SiO2 on 3C-SiC(001), O atom (bonded to 2 Si at 1.60 to 1.63 Å with an angle of 120°; at the interface) in a stack by r2SCAN ΔSCF on HSE06 geometries (remark: atoms' shifts narrowly missed their lab check; one small model of the interface) → E_B − ⟨E_B⟩ for O 1s (average taken inside the amorphous SiO₂) -0.83 eV
Al2Sc in Fd-3m, free-standing 1.96 nm thick (111) film, 17 atomic layers, both faces Al-terminated and cut 1.64 Å above the next Sc layer by PBEsol on rescaled r2SCAN geometries → electronic density of states at the Fermi energy, N(E_F) 0.553 states/(eV atom)
Cd-alloyed rock-salt MgO containing 8 Cd in place of Mg per 16 formula units, constant-strain, single-domain values at 0 K for one stress-free quasirandom P1 structure, pseudocubic axes ordered a ≤ b ≤ c by r2SCAN+rVV10 with PBEsol's Born charges and ε∞ (remark: this method missed its lab check; r2SCAN+rVV10 misses the rise in permittivity seen in real (Be,Mg)O films) → mean zero-frequency dielectric permittivity ε(0) 24.0, a-axis static dielectric constant 21.7, static dielectric tensor component ε_bb 22.7, static dielectric constant along c 27.7
bare α-quartz SiO2(0001), closed by siloxane bridges, Al atom (bonded to 3 Cl, and to O of the surface) of intact adsorbed AlCl3, coverage 0.70 per nm² by r2SCAN ΔSCF on r2SCAN+rVV10 geometries (remark: not checked against measurements) → Al 2p3/2 core-level shift with respect to Al bound to 3 Cl atoms in gaseous AlCl₃ -1.81 eV, Al 2p3/2 XPS shift due to initial-state effects, relative to Al with 3 bonded Cl neighbors in AlCl₃ vapor -1.01 eV, core-hole screening part of the Al 2p3/2 CLS relative to Al coordinated to 3 Cl in an isolated AlCl₃ molecule -0.80 eV
the reaction H2O2* + Cl* → OOH* + HCl* on Ir(111) precovered with 7.8 Cl per nm², 1.03 nm² cell by optB88-vdW//rev-vdW-DF2 (remark: the same calculation in rev-vdW-DF2 missed its lab check on clean surfaces' barriers; the layer rearranges into a higher form than its reference, and a lower one may exist; the barrier may be too high, as the path starts above the reactants' lowest state; the saddle has no imaginary mode on a rigid slab; the search may have missed a lower arrangement of the layer; the saddle is mainly another motion than the bond's breaking; a reactant or product has no intact minimum) → activation energy relative to the separately adsorbed reactants 1.17 eV
β-Si₃N₄, substitutional silver on the silicon site, charge +1, spin 2, about Cs symmetry, nucleus: Si with 4 N at 1.71 to 1.76 Å, 1.76 Å from the atom with the most spin, the higher in axial coupling's size of 2 such by DD-PBE0 on HSE06 geometries (remark: the ground state is unsure) → atomic spin population (Voronoi partitioning) 0.006 electrons
ScN in Fm-3m, in tension along [111], other stresses relaxed by r²SCAN (remark: past the first instability in r2SCAN) → E_strain at tensile strain ε = 25% 802.4 meV/atom, E_strain at tensile strain ε = 27.5% 947.7 meV/atom, E_strain at tensile strain ε = 30% 1099.7 meV/atom, E_strain at tensile strain ε = 32.5% 1257.0 meV/atom, E_strain at tensile strain ε = 35% 1417.5 meV/atom, E_strain at tensile strain ε = 37.5% 1579.9 meV/atom
hydroxyl-covered anatase TiO₂(001) with a terminal OH density of 4.7 × 10¹⁴ cm⁻², C atom (in C4H10AlO; bonded to 3 H and Al) of the adsorbed product of the step O-H* + AlMe2(OiPr) → O-AlMe(OiPr)* + CH4, adsorbed at a surface density of 0.78 × 10¹⁴ per cm² by r2SCAN+rVV10 (remark: the real surface's full reconstruction is left out; the product may have lower forms) → r(C-H) 1.09 Å, r(C-Al) 1.94 Å, height h above the top non-H atom of the adsorbate-free slab 2.6 Å
CH₃CH(CH₃)NCHCHNC(CH₃)CH₃ on the (111) surface of nickel by r2SCAN+rVV10//rev-vdW-DF2 (remark: the same calculation in rev-vdW-DF2 missed its lab check) → formation energy relative to CH₄(g), NH₃(g) and H₂(g) 6.71 eV
one H atom on free-standing single-layer 1H-WSe₂ with an opposite-face Se divacancy of minimal separation by HSE06-D3(BJ) on r2SCAN+rVV10 geometries (remark: r2SCAN+rVV10 missed the one such barrier measured; partly strain, at r2SCAN+rVV10's lattice constant) → saddle-point energy for passage through the sheet relative to the isolated atom -2.09 eV, saddle-point energy for passage through the sheet, referenced to ½ H₂ 0.16 eV
AlN, vacancy–silicon complex (Vac(N)–Si(Al)), charge -3, spin 1/2, about Cs symmetry, nucleus: N with 4 Al at 1.80 to 2.17 Å, 2.97 Å from the atom with the most spin by r2SCAN on HSE06 geometries → ¹⁴N NQCC -0.39 MHz, atomic spin population (Voronoi partitioning) 0.031 electrons
amorphous InGaO_x (In/Ga = 3/1), O atom (of a hydroxyl; neighbours In at 2.18 Å (which has 6 O), In at 2.20 Å (6 O), In at 2.24 Å (6 O); H at 1.022 Å; 1.02 Å from the defect) at interstitial H (charge +1; as a hydroxyl; nearest metals In at 2.4 Å, In at 2.4 Å, In at 2.8 Å, In at 2.9 Å and In at 2.9 Å) by r2SCAN with half a core hole (remark: such values missed their lab check; a learned potential made the glass) → ΔE_onset (O K-edge XAS, relative to the same atom without the defect) 1.34 eV, O K-edge XANES centroid shift (same atom, with defect minus without) 1.92 eV
amorphous In-Ga oxide (In:Ga = 1:5), O atom (bonded to 3 Ga at 1.87 to 1.90 Å), defect-free, quenched sample 5 by r²SCAN (remark: such values missed their lab check; a learned potential made the glass) → oxygen-17 quadrupolar coupling C_Q 5.60 MHz, EFG asymmetry parameter η 0.48
α-Al₂O₃, zinc–hafnium complex (Zn(Al)–Hf(Al)), charge +1, spin 1/2, about C1 symmetry, nucleus: Zn with 6 O at 1.91 to 2.19 Å, part of the defect, 1.95 Å from the atom with the most spin by DD-PBE0 on HSE06 geometries (remark: HSE06, which gave the structure, may spread the hole too far; the isotropic part lacks core polarization) → isotropic part of the zinc-67 hyperfine coupling -76.2 MHz, axial hyperfine parameter b(⁶⁷Zn) (where A∥ = a + 2b) 15.6 MHz
gaseous Sc(MeCp)3, name: tris(methylcyclopentadienyl)scandium by G0W0@ωB97X-D3(BJ)//ωB97X-D3(BJ) (remark: not checked against measurements) → vertical ionization energy from occupied level 19 (counted from the HOMO, degenerate levels as one) 22.1 eV, vertical ionization energy from occupied level 20 (counted from the HOMO, degenerate levels as one) 23.6 eV, vertical ionization energy from occupied level 21 (counted from the HOMO, degenerate levels as one) 26.5 eV, vertical ionization energy from occupied level 22 (counted from the HOMO, degenerate levels as one) 37.7 eV
6-atom Mg cluster on single-layer hexagonal BN, adsorbed without reacting with the surface by rev-vdW-DF2 (remark: the same calculation in r2SCAN+rVV10 missed its lab check; a larger cell may hold a lower, longer shape) → ΔE(upright or heaped − flat-lying) -0.24 eV
reaction H2O* + O* → 2 OH* on Si/Ti-terminated C54-TiSi2(131) (axes a < b < c) by RPBE//rev-vdW-DF2 (remark: not checked against measurements) → reaction energy for separately adsorbed reactants and products -0.13 eV
product adduct in the gas-phase ligand-exchange reaction of HfH₃(CH₃O) with SiH₄ to give HfH₄ and SiH₃OCH₃, spin-zero state by PBE0-D3(BJ)//ωB97X-D3(BJ) (remark: not checked against measurements) → 298 K enthalpy referenced to the isolated reactants 57.3 kJ/mol
monoclinic ZrO₂, magnesium–chlorine complex (Mg(Zr)–Cl(O)), charge 0, spin 1/2, on the O site with 3 Zr at a mean 2.09 Å, about C1 symmetry, nucleus: Zr with 6 O at 2.05 to 2.25 Å and 1 Cl at 2.67 Å, 5.1 Å from the atom with the most spin by PBEsol on HSE06 geometries (remark: this charge is never the stable one; the isotropic part lacks core polarization) → anisotropic component (A∥ − A_iso)/2 of the ⁹¹Zr hyperfine tensor -1.97 MHz
ordered In₀.₅Ga₀.₅As, Ga knock-on, ZB with CuAu ordering, 4 As nearest neighbours, 144-atom cell, 0 K, PKA direction [-0.41 -1 -0.02], 41° off the nearest-neighbour bond, straight-line miss distance 1.3 Å at the As atom 4.7 Å ahead, single run at 24.8 eV by PBEsol on r2SCAN geometries (remark: not checked against measurements) → total formation energy of the relaxed residual defects 4.27 eV
amorphous In-Ga-Zn oxide (In:Ga:Zn = 1:1:2), O atom (bonded to 1 In and 2 Ga; 2.95 Å from the defect) at an O vacancy holding one H (charge +1; as H on metal; the missing O was bonded to 1 Ga and 2 Zn; nearest metals Ga at 1.9 Å, Zn at 1.9 Å, Zn at 2.5 Å, Ga at 3.3 Å and Zn at 3.4 Å) by LAK on r2SCAN geometries (remark: such values missed their lab check; a learned potential made the glass) → oxygen-17 quadrupolar coupling C_Q 5.59 MHz
a-Ta₃N₅, reaction Ta-N + NH3 → Ta-NH2 + H-N of one molecule with one Ta-N bond, at one representative 2.08 Å Ta–N bond, attacked Ta coordinated by 6 N, leaving N by 4 Ta at 99°, 103° and 110° to that bond by PBE0-D3(BJ) on r2SCAN+rVV10 geometries (remark: the same calculation in r2SCAN+rVV10 missed its lab check on reaction energies; a learned potential made the glass; other bonds change too; the search is unsure in glasses with a metal; the molecule splits at another bond first; the attacked bond doesn't fully break; the search may have missed a lower form) → reaction energy relative to the gas-phase molecule and the pristine glass (negative = exothermic) 1.19 eV
amorphous In-Zn oxide (In:Zn = 5:1), O atom (bonded to 3 In and 1 Zn; to 4 In and 1 Zn without the defect; 3.62 Å from the defect) at an O vacancy holding one H (charge -1; as H on metal; the missing O was bonded to 4 In; nearest metals In at 1.9 Å, In at 2.0 Å, In at 2.3 Å, In at 2.9 Å and Zn at 3.7 Å) by r²SCAN (remark: such values missed their lab check; a learned potential made the glass; it may ionize in a larger cell; metals trap two of the electrons, and in HSE06 such forms are almost never as stable as charge +1) → oxygen-17 quadrupolar coupling C_Q -1.40 MHz, EFG asymmetry parameter η 0.45
reaction N₂H₄* → NH₂NH* + H* on Ru(10-15) precovered with 1.2 DMBD per nm², 1.69 nm² cell, dmbd: 2,3-dimethylbutadiene by RPBE//rev-vdW-DF2 (remark: the clean surface's cell may differ in width) → transition-state destabilization relative to the clean surface, both energies referenced to the gas (positive = less stable) 0.15 eV